compound; symmetry; system; experimental value; functional; remark; result
CaMgF4; C2/c; (22-1) facet; -; DFT (r2SCAN); -; γ_surf 0.66 J m-2
molybdenum tribromide; P6_3/mcm; -; -; r2SCAN+U+rVV10; -; "largest site-resolved magnetic moment 2.25 Bohr magnetons; magnetic polarization J 0.00 T; FM stabilisation energy against the most favourable competing order -128 meV per magnetic atom"
ZnMnSi2O6; C2/c; -; -; DFT (r2SCAN); -; cell volume per atom 11.1 Å³/atom
NaNbSe2; P6_3/mmc; -; -; phonons at Γ and the response to a field (r2SCAN+rVV10); -; "DC dielectric constant specified in the AMSET settings 13.1; effective polar phonon energy 29 meV"
Zn3Ti2O7; Cmc2_1; -; -; DFT (r2SCAN); -; "shear modulus 77 GPa; Young's modulus E 200 GPa"
orthorhombic silicon diarsenide; Pbam; -; -; an optimally tuned hybrid (PBE-based, with a spin-orbit correction); -; excess of the minimum direct energy gap over E_g as predicted by the optimally tuned hybrid 0.15 eV
NiAs-type MnSb; P63/mmc; -; saturation moment per atom 1.76 μB (extrapolated to 0 K); DFT (r2SCAN); -; magnetic moment per atom 1.86 μB per atom
LiInSi2O6 clinopyroxene; -; -; -; DFT (r2SCAN); -; "shear modulus 62 GPa; Young's modulus E 157 GPa"
Ti2SnO6; P4_2/mnm; -; -; hybrid DFT (HSE06); -; theoretical minimum vertical gap between the valence and conduction bands 3.27 eV
MgZn4Se5; I-4; -; -; TASK; -; theoretical TASK band gap indirectness (E_dir − E_g) 0.00 eV
MgCd2Se3; Cmc2_1; temperature: 600, bands: hse06, carriers: electrons, doping: 19; -; r2SCAN's bands fitted to HSE06's (with spin-orbit coupling); -; HSE06+SOC band gap of the bands used 2.15 eV
TiMo; Pm-3m; spin-restricted; -; DFT (r2SCAN); -; theoretical bandgap energy 0.00 eV
In4SbAs3; P-43m; (100) facet; -; r2SCAN+rVV10; -; γ_surf 0.78 J m-2
Ga3SiCN3; Pm; (011) facet; -; DFT (r2SCAN); may be polar; γ_surf 2.11 J m-2
Mg2Pd3In3; P6_3/mcm; -; -; DFT (r2SCAN); -; CIELAB a* − b* -2.4
Cu2HgSiTeS3; Cm; -; -; hybrid DFT (HSE06); -; "theoretical minimum vertical gap between the valence and conduction bands 1.28 eV; theoretical band-gap energy (incl. SOC) 1.24 eV"
Lu2WO6; P2/c; -; -; DD-r2SCANH with spin-orbit coupling; -; theoretical bandgap energy 5.38 eV
PbCuAsS3; Pmn21; -; density 5.38 g/cm³ (seligmannite); r2SCAN+rVV10; -; "density ρ 5.46 g cm⁻³; formation energy with respect to competing phases 11 meV per atom; cohesive energy of the solid 3.65 eV per atom"
BaSr2Ti2O7; I4/mmm; -; -; DFT (r2SCAN); -; r2SCAN electronic dielectric constant 5.01
CuAu-type LiBi; -; (201) facet; -; r2SCAN+rVV10; -; electron work function 3.55 eV
Sc5O7; C2/m; -; -; anisotropic Eliashberg theory in r2SCAN; -; T_c (anisotropic Eliashberg, r2SCAN) 1.5 K
CaCu2Al3; P6/mmm; (10-10) facet; -; DFT (r2SCAN); -; γ_surf 1.19 J m-2
beta-gallium oxyhydroxide; Pmn2_1; -; -; AMSET without the carriers' screening of phonons (r2SCAN's bands fitted to HSE06's, with spin-orbit coupling); -; "Fröhlich scattering fraction for holes in the impurity-free crystal at 600 K 83 %; p-type power factor anisotropy at 600 K (AMSET, best-axis peak over worst-axis value at the same doping) 2.4; peak thermoelectric power factor (PF) for holes along the most favorable axis calculated with AMSET at 600 K 4.0 μW/(cm K²); p-type conductivity at p = 10¹⁹ cm⁻³ and 600 K (AMSET) 1 S/cm; hole mobility at p = 10¹⁹ cm⁻³ and 600 K (AMSET) 1 cm2/V·s"
CuAlSeS; Cc; -; -; HSE06, on the structure from r2SCAN+rVV10, of the electrons alone, at long wavelengths; -; "HSE06 birefringence 0.029; index of refraction calculated with HSE06 2.437"
MgHgSe2; Pmn2_1; -; -; HSEsol; -; E_form -0.86 eV per atom
Ba8Gd4Cu12O27; C2/m; -; -; r2SCAN+U; -; bulk modulus B_0 112 GPa
MgCd2ZnSe4; I-4; -; -; AMSET without the carriers' screening of phonons (r2SCAN's bands fitted to HSE06's, with spin-orbit coupling); -; "relative contribution of polar optical phonons to electron scattering in the pure crystal at 900 K 96 %; best-to-worst-axis S²σ ratio at 900 K from AMSET, at the electron concentration that maximizes the best-axis S²σ 1.0; (S²σ)_max along the best-performing axis (n-type, T = 900 K, AMSET) 4.4 μW/(cm K²); electron conductivity σ_n at 900 K (10¹⁹ electrons/cm³, AMSET) 87 S/cm; electron mobility at n = 10¹⁹ cm⁻³ and 900 K (AMSET) 55 cm2/V·s"
ZrCuSiAs-type LaZnAsO; P4/nmm; -; "optical gap 1.5 eV (direct allowed; weak absorption tail below 3 eV, assigned with bulk data and calculations, optical absorption)"; G0W0 with spin-orbit coupling; -; theoretical bandgap energy 1.52 eV
La11Mg9Co4; Cmmm; (100) facet; -; DFT (r2SCAN); perhaps lowered by a distortion; γ_surf 0.81 J m-2
Pd4Cu5Al; P-1; -; -; DFT (r2SCAN); -; bulk modulus B_0 171 GPa
K2N2Cl; C2/m; -; -; vdW-DF3-opt2; -; "density ρ 2.05 g cm⁻³; formation energy with respect to competing phases 30 meV per atom; electronic density of states at the Fermi level N(E_F) 0.47 per eV per atom"
orthorhombic tin tungstate; -; -; -; DFT (r2SCAN); -; magnetic moment per atom 0.00 μB per atom